GaP model cluster Ga(OH)2(H2O)-PH2 at the third transition state of its gallium–phosphorus bond cleavage by HBr in aqueous medium, 3 further explicit waters, etchant at 1 mol/L, its parts already together, a path on which the metal first binds the new group; at this point: Ga-P breaks | B3LYP-D4/C-PCM | Ga-P distance (bond to the leaving group) 3.108 Å | magnitude of the imaginary frequency 60 cm-1
fourth transition state in the aqueous oxidation of the Ga-P bond of Ga(OH)2(H2O)-PH2 (a cluster model of GaP) by H2O2 with H3O⁺, 3 further explicit waters, etchant at 1 mol/L, its parts already together, multistep oxidation; at this point: 2 H transfers | B3LYP-D4/C-PCM | Ga-P distance (bond to the leaving group) 2.377 Å | magnitude of the imaginary frequency 382 cm-1